Simulation summary

[r2SCAN] La2Rh3Al in R-3m: density of states within about 0.2 eV of the Fermi energy = 0.371 states/eV per atom, Drude plasma energy ħω_p averaged over directions = 3.612 eV, basal-plane Drude plasma energy ħω_p = 3.442 eV, c-axis Drude plasma frequency = 3.932 eV, directionally averaged resistivity–mean free path product = 19.97 10⁻¹⁶ Ω m², ab-plane ρ × λ = 21.33 10⁻¹⁶ Ω m²
[PBEsol] Pb2GeSiO8 in C2/m, on the lattice of Sn2GeSiO8 (remark: doubtful: a control may not isolate what it is meant to, or may not be quite as described): static dielectric constant ε_0 = 18
[PBEsol] CdPbBr6 in R-3: K_0 = 20 GPa
[SOGGA11] MoPd3 in P63/mmc: K_0 = 197 GPa
[PBEsol] MgCd3S3Te in Pmn21: minimum optical phonon frequency ω_min at the Γ point (imaginary modes negative) = 34.50 cm⁻¹, mean high-frequency relative permittivity = 6.176, isotropically averaged refractive index n(λ → ∞) = 2.485
[PBEsol] ordered Sc0.5Al0.5N in P3m1, +1% biaxial strain in the (11-20) plane: cell volume per atom = 12 Å³ per atom
[HSE06] ScB4N5 in I-4m2: calculated direct band gap = 2.160 eV
[HSE06] Sc4AsSb2Bi in P2/m: density of states within about 0.4 eV of the Fermi energy = 0.121 states/eV per atom
[HSE06] SrAg2S2 in P-3m1 (remark: without LO-TO splitting): maximum zone-center phonon frequency (no LO-TO splitting) = 252 cm⁻¹
[r2SCAN] Sr2Li2CoO2S2 in I4/mmm, +0.75% uniaxial strain along [001]: net magnetic moment μ = 0.3 Bohr magnetons per atom
[HISS] AgAuCdSiS4 in I-4: electron effective mass m* = 0.22 m₀
[r2SCAN+D3(BJ)] ScZnAlO4 in Imma: calculated direct band gap = 4.092 eV
[PBEsol] Ru3CuSi2 in P4/mmm: K_0 = 251 GPa
[HSE06] HfCo3B in Pm-3m (remark: without LO-TO splitting): maximum zone-center phonon frequency (no LO-TO splitting) = 679 cm⁻¹
[HSE06] Sr2MnSnO6 in I4/m: calculated energy gap = 2.1 eV
[HSE06+D3(BJ)] MoReS3Te in P3m1: K_0 = 77 GPa
[AM05] Pd2NiSn in Fm-3m: density of states within about 0.2 eV of the Fermi energy = 0.607 states/eV per atom, average v_F = 5.696 10⁵ m/s
[MN12-SX] AuAg2Zn in P4/mmm, on the lattice of AuCu2Zn: calculated energy gap = 0.0 eV
[BEEF-vdW] MgCd2Hg2S5 in R3m: electron effective mass m* = 0.09 m₀
[r2SCAN] Mg2Hg2Te3Se in Fmm2: E_form = -0.7 eV per atom
[TPSSh] aluminum arsenate (AlAsO4) in Cmmm: calculated energy gap = 2.8 eV
[r2SCAN] CrSnO2 in P63/mmc: unit cell dimension a = 3.058 Å, c-axis lattice parameter = 13.09 Å, ρ_calc = 6.348 g/cm3, mean nearest-neighbor separation = 2.088 Å
[PBEsol] bromellite (beryllium oxide), +3.6% uniaxial strain along [1-100], other dimensions held: strain energy = 10.91 meV/atom, σ_uniaxial (tensile > 0) = 14.57 GPa
[PBEsol] Ba2AuSb in P4/mmm: density of states within about 0.2 eV of the Fermi energy = 0.343 states/eV per atom, average v_F = 4.990 10⁵ m/s, Voigt–Reuss–Hill shear modulus = 18.99 GPa, aggregate Young's modulus Y (VRH) = 48.54 GPa, elastic stiffness c11 = 60.23 GPa, elastic stiffness c12 = 20.06 GPa